Calculated properties

With rev-vdW-DF2, we obtain for C₂H₆(a) → C₂H₅(a) + H(a) on RhAl(110)-Al/Rh (remark: this method missed its lab check) an E_TS − E_IS, with the adsorbed reactant as initial state of 0.79 eV and a transition-state energy relative to the gas-phase reactant of 0.55 eV. With r²SCAN+rVV10, we obtain for the 180° domain wall parallel to (112̄0) in Al₀.₉₁₇Mg₀.₀₄₂Ti₀.₀₄₂N (wurtzite, P6_3mc) (armchair domain wall, single random-alloy snapshot (240 sites)) (remark: not checked against measurements) a wall energy of 279 mJ/m² and an average domain wall migration barrier per unit area for a one-step advance of a flat wall of 288 mJ/m².